Calculated properties

Task: estimate the LDA result for the neutral point defect O$_{\mathrm{i}}$ in Ca-Pt-Zn compound Ca$_2$Pt$_3$Zn in No. 166 (24-site supercell, all Δμ = 0 relative to the elemental phases) (remark: doubtful: it includes the strain energy of another functional's geometry).
Answer: formation energy -2.21 eV

Q: What does PBEsol give for the neutral point defect Sc$_{\mathrm{i}}$ in Sc-Pd-Ni-Sn compound Sc$_3$Pd$_2$NiSn$_3$ in No. 189 (27-site supercell, all Δμ = 0 relative to the elemental phases)?
A: The formation energy is 3.34 eV.

Task: estimate the r²SCAN result for a neutral Fe-on-Co antisite in FeCoSb4 in P2/m (24-atom cell, from the pure elements) (remark: doubtful: it includes the strain energy of another functional's geometry).
Answer: formation energy 0.60 eV

Q: What does HSE06 give for the neutral point defect V$_{\mathrm{As}}$ (site 4 of 4) in InGa$_5$P$_2$As$_4$ in No. 25 (24-site supercell, all Δμ = 0 relative to the elemental phases) (remark: doubtful: it includes the strain energy of another functional's geometry)?
A: The formation energy is 2.89 eV.

Task: estimate the PBEsol+D3(BJ) result for the neutral point defect V$_{\mathrm{Se}}$ (site 5 of 6) in InGa$_7$Te$_2$Se$_6$ in No. 1 (32-site supercell, all Δμ = 0 relative to the elemental phases) (remark: doubtful: it includes the strain energy of another functional's geometry).
Answer: formation energy 3.21 eV

Q: What does LDA give for the neutral point defect V$_{\mathrm{Cl}}$ in K$_2$SCl$_6$ in No. 225 (36-site supercell, all Δμ = 0 relative to the elemental phases) (remark: doubtful: it includes the strain energy of another functional's geometry)?
A: The formation energy is 1.68 eV.

Task: estimate the HSE06 result for a neutral Sr vacancy in Sr2Cu3Se2O2 in I4/mmm (36-atom cell, from the pure elements) (remark: doubtful: it includes the strain energy of another functional's geometry).
Answer: formation energy 5.98 eV

Task: estimate the PET-MAD-S 1.6 (machine-learned potential) result for the neutral point defect V$_{\mathrm{Sr}}$ (next to 12 Rh and 6 Zn) in Sr-Rh-Zn compound Sr$_2$Rh$_5$Zn$_5$ in No. 47 (24-site supercell, all Δμ = 0 relative to the elemental phases).
Answer: formation energy 3.70 eV

Q: What does SCAN give for a neutral B interstitial in IrIn5 in I4/mcm (24-atom cell, Ir-rich) (remark: doubtful: it includes the strain energy of another functional's geometry)?
A: The formation energy is 1.85 eV.

Q: What does LDA give for the neutral point defect V$_{\mathrm{N}}$ in CsCdN$_3$O$_6$ in No. 146 (33-site supercell, all Δμ = 0 relative to the elemental phases) (remark: doubtful: it includes the strain energy of another functional's geometry)?
A: The formation energy is 2.01 eV.

Q: What does r²SCAN+SOC give for a neutral H interstitial in La2RhAl4Ge2 in C2/m (36-atom cell, from the pure elements) (remark: doubtful: it includes the strain energy of another functional's geometry)?
A: The formation energy is -0.67 eV.

Q: What does PBEsol give for a neutral Mn-on-V antisite (next to 1 Cr, 4 Mn and 9 V) in V4CrMn in P4/mmm (24-atom cell, from the pure elements)?
A: The formation energy is -0.02 eV.

Task: estimate the r²SCAN-L result for the neutral point defect Ti$_{\mathrm{Hf}}$ in HfTiS$_2$Se$_2$ in No. 12 (36-site supercell, all Δμ = 0 relative to the elemental phases) (remark: doubtful: it includes the strain energy of another functional's geometry).
Answer: formation energy 0.82 eV

Q: What does r²SCAN give for the neutral point defect V$_{\mathrm{Sc}}$ in L12 ScIr$_3$ (Sc-rich limit, 32-atom supercell)?
A: The formation energy is 4.93 eV.

Q: What does SevenNet-l3i5 (machine-learned potential) give for the neutral point defect Si$_{\mathrm{Ge}}$ (site 3 of 5) in ordered Sn$_{0.4}$Si$_{0.1}$Ge$_{0.5}$ in No. 8 (30-site supercell, all Δμ = 0 relative to the elemental phases)?
A: The formation energy is 0.29 eV.

Task: estimate the r²SCAN result for the neutral point defect F$_{\mathrm{i}}$ in ordered Mo$_{0.5}$W$_{0.5}$O$_3$ in No. 99 (32-site supercell, all Δμ = 0 relative to the elemental phases).
Answer: formation energy 0.39 eV

Task: estimate the PBEsol result for the neutral point defect Ar$_{\mathrm{i}}$ in Ti$_8$CN$_4$ in No. 166 (26-site supercell, all Δμ = 0 relative to the elemental phases).
Answer: formation energy 7.11 eV

Task: estimate the r²SCAN result for the neutral point defect V$_{\mathrm{Sc}}$ in ScMoO$_4$F in No. 12 (28-site supercell, all Δμ = 0 relative to the elemental phases) (remark: doubtful: the cell isn't fully relaxed).
Answer: formation energy 17.32 eV

Q: What does MACE-MPA-0 (machine-learned potential) give for the neutral point defect Ti$_{\mathrm{i}}$ in titanium phosphide Ti$_4$P$_3$ in No. 220 (P-rich limit, 28-atom supercell)?
A: The formation energy is 6.37 eV.

Q: What does MS-PBEl give for a neutral P-on-As antisite in In4NPAs2 in Pmm2 (32-atom cell, from the pure elements) (remark: doubtful: it includes the strain energy of another functional's geometry)?
A: The formation energy is -0.07 eV.

Q: What does r²SCAN+SOC give for the neutral point defect B$_{\mathrm{i}}$ in Zr$_4$NbCN$_4$ in No. 166 (30-site supercell, all Δμ = 0 relative to the elemental phases)?
A: The formation energy is 4.27 eV.

Task: estimate the MACE-MPA-0 (machine-learned potential) result for the neutral point defect In$_{\mathrm{Ba}}$ (site 1 of 3) in barium indium oxide Ba$_4$In$_2$O in No. 11 (28-site supercell, all Δμ = 0 relative to the elemental phases).
Answer: formation energy 1.22 eV

Task: estimate the PBEsol result for the neutral point defect V$_{\mathrm{Zn}}$ in Cd$_3$ZnSe$_2$Te$_2$ in No. 38 (32-site supercell, all Δμ = 0 relative to the elemental phases).
Answer: formation energy 2.35 eV

Task: estimate the r²SCAN result for the neutral point defect Hg$_{\mathrm{i}}$ in ordered Mg$_{0.5}$Hg$_{0.5}$Se in No. 11 (32-site supercell, all Δμ = 0 relative to the elemental phases).
Answer: formation energy 2.06 eV